Simulation summary

Ti2CN in No. 141, migration of the indium interstitial, an ordered alloy / r2SCAN / Bader charge of In (in the lowest state): 0.00 e / magnetic moment of In (in the lowest state): 0 μB / relaxation volume (in the lowest state): 28.8 Å³ / shortest In-N distance (in the lowest state): 2.06 Å / shortest In-Ti distance (in the lowest state): 2.42 Å
CuAu-I ordered InGaAs2 in No. 115, (v(As) + Zn(Ga)) complex, In and Ga in alternate (001) planes (the real alloy is mostly random), charge 0, atom: In with 3 As at 2.69 to 2.75 Å and 1 In at 3.03 Å, 2.1 Å from the defect / r2SCAN (remark: the vacancy's electrons may be shared out unevenly) / Bader charge of In (ground state): 0.50 e / change in the Bader charge of In (from the perfect crystal): -0.21 e
excess In atom in non-crystalline TaC, relaxed from the largest voids, mean over sites / r2SCAN (remark: a learned potential made the glass) / Bader charge of In (at the easiest hop's saddle): 0.42 e / Bader volume of In (at the easiest hop's saddle): 17.8 Å³ / magnetic moment of In (at the easiest hop's saddle): 0 μB / distance from In to its nearest atom (at the easiest hop's saddle): 2.18 Å
AuAl2 in No. 225, In(Al) center / r2SCAN / Bader charge of In: 0.50 e / magnetic moment of In: 0 μB / relaxation volume: 7.8 Å³ / shortest In-Au distance: 2.71 Å / shortest In-Al distance: 3.04 Å